First-principles data

Compound  Space group  Case  Functional  Remark  Highest phonon wavenumber at q = 0 (without LO–TO splitting) [cm^-1]
ZnInAlO4  R3m  -  PBEsol+U  without LO-TO splitting  677
CuAlTi2O6  R3  uniaxially strained by -3% along [1-100], zero transverse strain  MACE-MPA-0+D3(BJ) (machine-learned potential)  without LO-TO splitting  731